Calculated properties

| Compound | Symmetry | System | Method | Remark | Result |
|---|---|---|---|---|---|
| Ga₆P₅As | P31m, #157 | substitutional Si impurity at the P site (site 2 of 2), on 1 of 15 sublattice sites | N12 | doubtful | substitution energy 1.90 eV |
| H₃Sn₂PCO₃Cl₂ | P-1, #2 | substitutional N impurity at the C site, on 1 of 4 sublattice sites | LDA | doubtful: it includes the strain energy of another functional's geometry | substitution energy 0.29 eV |
| titanium diselenide | Fd-3m, #227 | (001)-oriented surface, t_film = 12.6 Å | r²SCAN+SOC | - | ionisation energy 5.61 eV |
| SnGeSTe | Pm, #6 | sheet, 1 ML | rVV10 | - | calculated band-gap energy 0.40 eV |
| AsS | C2/m | - | r²SCAN+D3(BJ) | doubtful: it relaxed to a cell whose proportions differ from the given one's by over 8% | near-Fermi-level density of states (DOS, window half-width ≈ 0.4 eV) 0.039 states/eV per atom |
| CoRuTaMg | F-43m, #216 | neutral Co antisite on the Mg site, periodic cell with 32 atoms | PBEsol | - | near-Fermi-level density of states (DOS, window half-width ≈ 0.4 eV) 0.452 states/eV per atom; spin polarisation near the Fermi level -18.14 %; net spin magnetization integrated over the cell 2.928 μ_B; largest atomic spin magnetic moment 1.763 μ_B |
| Sc₅SbSe₅ | C2/m, #12 | (100)-oriented surface, t_film = 11.5 Å | r²SCAN | - | calculated band-gap energy 0.00 eV |
| VCrMnGe | F-43m | (110) surface, 8.1 Å film | r²SCAN | doubtful | magnetic moment 0.93 μ_B/atom |
| VNbB₂ | Pm, #6 | - | AM05 | doubtful: it includes the strain energy of another functional's geometry | ΔE_mix vs. Cmcm NbB and Cmcm VB 48.83 meV per atom |
| Bi₂SnIn₉ | P4/mmm, #123 | - | HSE06 | - | near-Fermi-level density of states (DOS, window half-width ≈ 0.4 eV) 0.459 states/eV per atom |
| NiCo₂Si₃ | P-3m1, #164 | - | HSE06 | doubtful: it includes the strain energy of another functional's geometry | E_form -0.20 eV atom⁻¹ |
| Nb4Ir3Rh | Pmmm | neutral Ir vacancy (next to 2 Ir, 8 Nb and 2 Rh), 32-atom cell | r²SCAN | - | near-Fermi-level density of states (DOS, window half-width ≈ 0.4 eV) 0.806 states/eV per atom |